{"formula": "Zn₂Ni₄Rb₂O₇", "sg": "P4₂/mnm", "xc": "PBE+U", "lattice constant a [Å]": 10.29, "lattice constant c [Å]": 3.793}
{"formula": "Ge₂SiC", "sg": "Pmm2", "case": "-1% uniaxial deformation along [010]", "xc": "PET-MAD-S 1.6 (machine-learned potential)", "remark": "doubtful: it relaxed to a cell whose proportions differ from the given one's by over 8%", "volume [Å³ per atom]": 15.8}
{"formula": "TiMo2NbO8", "sg": "C2/m", "xc": "r²SCAN", "remark": "not the ground state; doubtful: it includes the strain energy of another functional's geometry", "formation energy [eV per atom]": -2.56}
{"formula": "CrFeInO₄", "sg": "R3m", "xc": "PET-OMat-S (machine-learned potential)", "bulk modulus [GPa]": 144}
{"formula": "Na₆SbBi", "sg": "P6̄m2", "xc": "r²SCAN", "remark": "doubtful", "static dielectric constant": 13.7}
{"formula": "NbCrS₄", "sg": "P6̄m2", "case": "at p = 8 GPa", "xc": "LDA", "remark": "doubtful; without LO-TO splitting", "highest zone-center phonon frequency [cm⁻¹]": 484}
{"formula": "FeCo", "sg": "Cmmm", "case": "+1% strain along the [001] axis, no transverse cell relaxation", "experimental value": "unstrained FeCo (ordered CsCl type, Pm-3m): ordered moment 3.05 μB (for Fe, approximate)", "xc": "PBEsol", "remark": "doubtful", "density of states within about 0.2 eV of the Fermi level [states/eV per atom]": 0.909, "mean Fermi velocity [10⁵ m/s]": 3.458, "largest spin moment on one atom [μB]": 2.530, "energy relative to the unstrained cell [meV/atom]": 1.142}
{"formula": "WMgSr₂O₆", "sg": "I4/m", "case": "biaxially strained by -2.4% in the (001) plane", "experimental value": "unstrained WMgSr2O6 (tetragonal perovskite, I4/m): a = 5.588 Å (298 K)", "xc": "PBE", "lattice constant a [Å]": 5.492, "lattice constant c [Å]": 8.220, "density [g/cm³]": 6.422, "mean distance to the nearest neighbour [Å]": 2.075, "shortest distance from W to its first shell of neighbours [Å]": 1.921, "longest distance from W to its first shell of neighbours [Å]": 1.959}
{"formula": "AlAgCoRu", "sg": "F4̄3m", "xc": "SevenNet-0 (machine-learned potential)", "volume [Å³ per atom]": 14.5}
{"formula": "Na2Li4V2O7", "sg": "C2", "xc": "PBE+U", "formation energy [eV per atom]": -2.21}
{"formula": "Ga₂NP", "sg": "R3m", "xc": "PBE", "volume [Å³ per atom]": 16.4}
{"formula": "SnZnO₃", "sg": "R32", "xc": "PBE", "formation energy [eV per atom]": -1.53}